K3HCl2 in Immm; r²SCAN+rVV10 shifted to the HSE06 gap; direct absorption onset at α = 1 μm⁻¹ 5.49 eV; theoretical E$_{onset}$ − E$_g$ 0.28 eV; direct absorption onset at α = 10 μm⁻¹ 5.55 eV; direct absorption coefficient at 589 nm 0.00 per μm; ideal solar conversion efficiency of a 0.5 micron thick PV cell without phonon-assisted absorption 0.0 %